Simulation summary

At the PBE+D3(BJ) level, a neutral missing Al atom (V_Al) (4-fold site) in GaAl₂B₃N₆ [Cm] (supercell size: 36 atoms) shows a mean outward NN displacement Δr around the defect of 0.158 Å and a greatest distance moved by any host atom of 0.218 Å.
At the PBE+D3(BJ) level, a neutral missing Hf atom (V_Hf) in ordered Hf₀.₅Zr₀.₅S₂ [P-3m1] (+1.5% biaxial strain in the (0001) plane, 24-atom supercell) shows a mean outward NN displacement Δr around the defect of -0.273 Å and a greatest distance moved by any host atom of 1.730 Å.
According to r²SCAN, a neutral missing O atom (V_O) (next to 2 Mg and 4 Zn) in ordered Mg₀.₅Zn₀.₅O [P4/mmm] (supercell size: 32 atoms) has a mean outward NN displacement Δr around the defect of -0.065 Å and a greatest distance moved by any host atom of 0.146 Å.
According to GGA-PBEsol, a neutral Ti antisite on the Mg site (Ti_Mg) in MgTiCo₆C₂ [P4/mmm] (supercell size: 40 atoms) has a mean outward NN displacement Δr around the defect of -0.098 Å and a greatest distance moved by any host atom of 0.223 Å.
According to r²SCAN, a neutral Sn antisite on the Te site (Sn_Te) (next to 3 Pb and 3 Sn) in PbCdSnTe₃ [P3m1] (supercell size: 24 atoms) has a mean outward NN displacement Δr around the defect of -0.098 Å and a greatest distance moved by any host atom of 0.118 Å.
At the GGA-PBEsol level, a neutral missing Si atom (V_Si) (site 2 of 3) in ordered Ge₀.₆₂₅Si₀.₃₇₅ [R3m] (supercell size: 32 atoms) shows a mean outward NN displacement Δr around the defect of -0.166 Å and a greatest distance moved by any host atom of 0.388 Å.
According to r²SCAN, a neutral Hg vacancy (site 2 of 3) in Cd3Hg3S2Se4 [P3m1] (36-atom cell) has a mean outward NN displacement Δr around the defect of -0.237 Å and a greatest distance moved by any host atom of 0.251 Å.
At the r²SCAN level, a neutral missing Sb atom (V_Sb) (8-fold site) in Hf₂GaSb₃ [P-4m2] (supercell size: 24 atoms) shows a mean outward NN displacement Δr around the defect of -0.076 Å and a greatest distance moved by any host atom of 0.202 Å.
According to r²SCAN, a neutral missing W atom (V_W) (site 3 of 3) in ordered W₀.₆Mo₀.₄N [Cm] (supercell size: 30 atoms) has a mean outward NN displacement Δr around the defect of 0.072 Å and a greatest distance moved by any host atom of 0.144 Å.
At the DFT-LDA level, a neutral Ge antisite on the Si site (Ge_Si) in Mg₂GeSiN₄ [P2₁] (supercell size: 32 atoms) shows a mean outward NN displacement Δr around the defect of 0.091 Å and a greatest distance moved by any host atom of 0.100 Å.
According to GGA-PBEsol, a neutral S vacancy (site 2 of 2) in 4H-ZnS [P63mc] (under -1.5% of biaxial strain in the (0001) plane, 32-atom cell) has a mean outward NN displacement Δr around the defect of -0.228 Å and a greatest distance moved by any host atom of 0.520 Å.
At the GGA-PBEsol level, a neutral missing Be atom (V_Be) (10-fold site) in Be₁₂Ti [C2/m] (supercell size: 26 atoms) shows a mean outward NN displacement Δr around the defect of -0.021 Å and a greatest distance moved by any host atom of 0.083 Å.
At the GGA-PBEsol level, a neutral missing Ti atom (V_Ti) (site 2 of 2) in Ti₃MoSi₈ [C222] (supercell size: 36 atoms) shows a mean outward NN displacement Δr around the defect of -0.054 Å and a greatest distance moved by any host atom of 0.160 Å.
At the r²SCAN+D3(BJ) level, a neutral Se vacancy (next to 3 Ti) in HfTiSe4 [P-3m1] (24-atom cell) shows a mean outward NN displacement Δr around the defect of 0.302 Å and a greatest distance moved by any host atom of 0.322 Å.
At the GGA-PBEsol level, a neutral Se vacancy in Zn3S2Se [I-4m2] (under -1.5% of biaxial strain in the (001) plane, 30-atom cell) shows a mean outward NN displacement Δr around the defect of -0.239 Å and a greatest distance moved by any host atom of 0.678 Å.
At the GGA-PBEsol level, a neutral O vacancy (site 5 of 6) in MgZn2O3 [P3m1] (36-atom cell) shows a mean outward NN displacement Δr around the defect of -0.217 Å and a greatest distance moved by any host atom of 0.319 Å.
At the GGA-PBEsol level, a neutral Al antisite on the In site (Al_In) (7-fold site) in In₂GaAlO₆ [Cm] (supercell size: 30 atoms) shows a mean outward NN displacement Δr around the defect of -0.118 Å and a greatest distance moved by any host atom of 0.254 Å.
At the GGA-PBE level, a neutral missing S atom (V_S) (site 1 of 2) in K₅RbS₆ [Amm2] (supercell size: 36 atoms) shows a mean outward NN displacement Δr around the defect of -0.577 Å and a greatest distance moved by any host atom of 0.578 Å.
According to GGA-PBE, a neutral Si antisite on the Sc site (Si_Sc) in thortveitite (Sc₂Si₂O₇) (supercell size: 33 atoms) has a mean outward NN displacement Δr around the defect of -0.319 Å and a greatest distance moved by any host atom of 0.727 Å.
At the r²SCAN level, a neutral Si vacancy (site 3 of 5) in PdPt5GeSi5 [P4mm] (48-atom cell) shows a mean outward NN displacement Δr around the defect of 0.109 Å and a greatest distance moved by any host atom of 0.163 Å.
According to r²SCAN, a neutral Ta antisite on the Nb site (Ta_Nb) (site 1 of 2) in HfTaNb₂N₄ [P3m1] (supercell size: 32 atoms) has a mean outward NN displacement Δr around the defect of -0.016 Å and a greatest distance moved by any host atom of 0.017 Å.
At the GGA-PBEsol level, a neutral N vacancy (next to 2 Hf, 2 Ti and 2 Zr) in HfZr2TiN4 [I4/mmm] (32-atom cell) shows a mean outward NN displacement Δr around the defect of 0.054 Å and a greatest distance moved by any host atom of 0.100 Å.
At the GGA-PBEsol level, a neutral missing Cu atom (V_Cu) (next to 1 Al and 11 Cu) in Cu₃Al [P2₁/m] (supercell size: 32 atoms) shows a mean outward NN displacement Δr around the defect of -0.027 Å and a greatest distance moved by any host atom of 0.090 Å.
According to r²SCAN, a neutral missing Y atom (V_Y) (site 1 of 2) in Y₂TaNbO₈ [C2] (supercell size: 24 atoms) has a mean outward NN displacement Δr around the defect of 0.164 Å and a greatest distance moved by any host atom of 0.316 Å.
At the GGA-PBEsol level, a neutral missing C atom (V_C) (next to 6 Mo) in WMo₂C₃ [P-6m2] (supercell size: 24 atoms) shows a mean outward NN displacement Δr around the defect of 0.014 Å and a greatest distance moved by any host atom of 0.024 Å.
According to GGA-PBE, a neutral Si vacancy in Ti2SiGe [P2/m] (24-atom cell) has a mean outward NN displacement Δr around the defect of -0.013 Å and a greatest distance moved by any host atom of 0.045 Å.
At the GGA-PBE level, a neutral missing Zn atom (V_Zn) in ZnMn₂Se₄ [I4₁/amd] (supercell size: 28 atoms) shows a mean outward NN displacement Δr around the defect of -0.002 Å and a greatest distance moved by any host atom of 0.086 Å.
According to GGA-PBE, a neutral missing Na atom (V_Na) in NaCrSSe [R3m] (supercell size: 28 atoms) has a mean outward NN displacement Δr around the defect of 0.015 Å and a greatest distance moved by any host atom of 0.084 Å.
According to PBE+D3(BJ), a neutral missing Te atom (V_Te) (site 2 of 3) in Sb₂As₂Se₃Te₃ [Cm] (supercell size: 30 atoms) has a mean outward NN displacement Δr around the defect of -0.208 Å and a greatest distance moved by any host atom of 0.308 Å.
At the GGA-PBEsol level, a neutral missing Ga atom (V_Ga) (site 1 of 6) in Ga₃SbAs₂ [P3m1] (supercell size: 48 atoms) shows a mean outward NN displacement Δr around the defect of -0.219 Å and a greatest distance moved by any host atom of 0.420 Å.
According to GGA-PBE, a neutral missing Li atom (V_Li) in LiTaO₃ [Cmcm] (supercell size: 30 atoms) has a mean outward NN displacement Δr around the defect of 0.172 Å and a greatest distance moved by any host atom of 0.281 Å.
According to r²SCAN, a neutral Ge vacancy (site 2 of 9) in SnGe9 [Cm] (30-atom cell) has a mean outward NN displacement Δr around the defect of -0.529 Å and a greatest distance moved by any host atom of 2.143 Å.